First-principles data

C2N4Si (Pn-3m), P = 3 GPa / DFT (PBEsol) / wavenumber of the lowest-lying optical phonon at the Brillouin zone centre (negative if imaginary) -131.4 cm⁻¹ / average high-frequency dielectric constant 2.621 / n∞ (orientational average) 1.619 / optical anisotropy Δn (ne − no) 0.000
Ag4H5Li (I4/m) / SevenNet-l3i5 (machine-learned potential) / wavenumber of the lowest-lying optical phonon at the Brillouin zone centre (negative if imaginary) -768.0 cm⁻¹
Ge4S2SeTe (R3m) / MACE-MPA-0 (machine-learned potential) / wavenumber of the lowest-lying optical phonon at the Brillouin zone centre (negative if imaginary) -89.64 cm⁻¹
SiSrZn (P6_3/mmc) / r2SCAN meta-GGA / wavenumber of the lowest-lying optical phonon at the Brillouin zone centre (negative if imaginary) 89.04 cm⁻¹
dehydroxylated pyrophyllite (Al2Si4O11) (P-1), +1.5% uniaxial strain along [010], other dimensions held / SevenNet-l3i5+D3(BJ) (machine-learned potential) / wavenumber of the lowest-lying optical phonon at the Brillouin zone centre (negative if imaginary) 86.35 cm⁻¹
VP (I41md), on the lattice of WP / BEEF-vdW / wavenumber of the lowest-lying optical phonon at the Brillouin zone centre (negative if imaginary) 194.8 cm⁻¹
F6GeKLa (P3) / PET-MAD-S 1.6 (machine-learned potential) / wavenumber of the lowest-lying optical phonon at the Brillouin zone centre (negative if imaginary) 47.34 cm⁻¹
Al4Mo3Rh (Cmmm) / PET-OMat-S (machine-learned potential) / wavenumber of the lowest-lying optical phonon at the Brillouin zone centre (negative if imaginary) -47.59 cm⁻¹
Ir2NbZr2 (Immm), constrained to the Zr2NbCo2 lattice / r2SCAN meta-GGA / wavenumber of the lowest-lying optical phonon at the Brillouin zone centre (negative if imaginary) 44.50 cm⁻¹
AsLa2O2SbZn2 (P4mm), +2.4% equibiaxial strain in (001), other strain components zero / DFT (PBEsol) / wavenumber of the lowest-lying optical phonon at the Brillouin zone centre (negative if imaginary) 46.23 cm⁻¹
SrCaPt3Zn (R3m), at 20 GPa / PET-OMAD-S (machine-learned potential) / wavenumber of the lowest-lying optical phonon at the Brillouin zone centre (negative if imaginary) 83.98 cm⁻¹
NiP2O6 (C2/m), on the lattice of NiV2O6 / PET-OMat-S (machine-learned potential) (remark: doubtful: it relaxed to a cell whose proportions differ from the given one's by over 8%) / wavenumber of the lowest-lying optical phonon at the Brillouin zone centre (negative if imaginary) -199.4 cm⁻¹
Au2CaGa2Sc (P-3m1), P = 2 GPa / HSE06 hybrid DFT / wavenumber of the lowest-lying optical phonon at the Brillouin zone centre (negative if imaginary) 68.21 cm⁻¹
Nb2O8SnSr (C2/m) / SevenNet-0 (machine-learned potential) / wavenumber of the lowest-lying optical phonon at the Brillouin zone centre (negative if imaginary) 71.18 cm⁻¹
PH2F3 (Cmcm), at 2 GPa / HSE06+D3 / wavenumber of the lowest-lying optical phonon at the Brillouin zone centre (negative if imaginary) -36.33 cm⁻¹
As2BaLaNi2 (P-3m1) / PET-OMat-S (machine-learned potential) / wavenumber of the lowest-lying optical phonon at the Brillouin zone centre (negative if imaginary) 67.82 cm⁻¹
SrRhSn (P4/nmm) / HSE06 hybrid DFT / wavenumber of the lowest-lying optical phonon at the Brillouin zone centre (negative if imaginary) 86.72 cm⁻¹
GaNb5 (P2/m), +1.5% axial strain in the [100] direction / MACE-MPA-0 (machine-learned potential) / wavenumber of the lowest-lying optical phonon at the Brillouin zone centre (negative if imaginary) 84.90 cm⁻¹
Ba2OTe (P4/nmm), shear strain of +4.5% between the [001] and [100] directions / r2SCAN meta-GGA / wavenumber of the lowest-lying optical phonon at the Brillouin zone centre (negative if imaginary) 36.65 cm⁻¹ / average high-frequency dielectric constant 4.843 / n∞ (orientational average) 2.201
MoNb2W (Cmm2) / DFT (PBEsol) / wavenumber of the lowest-lying optical phonon at the Brillouin zone centre (negative if imaginary) 96.59 cm⁻¹ / electron-phonon interaction constant lambda 0.327 / average distance an electron travels between collisions at room temperature 11.90 nm
CuGe2RuSr (I-4m2) / MACE-MPA-0 (machine-learned potential) / wavenumber of the lowest-lying optical phonon at the Brillouin zone centre (negative if imaginary) 79.16 cm⁻¹
K2ZrTaO6 (Fm-3m) / HSE06 hybrid DFT / wavenumber of the lowest-lying optical phonon at the Brillouin zone centre (negative if imaginary) 158.9 cm⁻¹
rutile ruthenia / WC / wavenumber of the lowest-lying optical phonon at the Brillouin zone centre (negative if imaginary) 171.4 cm⁻¹
HfMg2Zn3 (P4/mmm) / PET-OMAD-S (machine-learned potential) / wavenumber of the lowest-lying optical phonon at the Brillouin zone centre (negative if imaginary) 85.78 cm⁻¹
PbGa2Te4 (Cccm) / r2SCAN meta-GGA / wavenumber of the lowest-lying optical phonon at the Brillouin zone centre (negative if imaginary) -25.00 cm⁻¹
Au2Mg6Pd (P-3m1) / DFT (PBEsol) / wavenumber of the lowest-lying optical phonon at the Brillouin zone centre (negative if imaginary) 35.23 cm⁻¹
Al3As2Sb (Imm2) / MACE-MPA-0+D3(BJ) (machine-learned potential) / wavenumber of the lowest-lying optical phonon at the Brillouin zone centre (negative if imaginary) 78.92 cm⁻¹
Pd2W (I4/mmm) / PET-OMAD-S (machine-learned potential) / wavenumber of the lowest-lying optical phonon at the Brillouin zone centre (negative if imaginary) 126.6 cm⁻¹
sodium wolframate (I-42m) / HSE06 hybrid DFT / wavenumber of the lowest-lying optical phonon at the Brillouin zone centre (negative if imaginary) 121.9 cm⁻¹
NaPRb2 (P6_3/mmc), ε_biax = +1.5% in the (0001) plane / DFT-LDA / wavenumber of the lowest-lying optical phonon at the Brillouin zone centre (negative if imaginary) 53.93 cm⁻¹
GeSbSe3 (R-3) / DFT-LDA / wavenumber of the lowest-lying optical phonon at the Brillouin zone centre (negative if imaginary) 43.19 cm⁻¹
In3Al2As5 (R3m), at 2 GPa / SevenNet-l3i5+D3(BJ) (machine-learned potential) / wavenumber of the lowest-lying optical phonon at the Brillouin zone centre (negative if imaginary) 30.70 cm⁻¹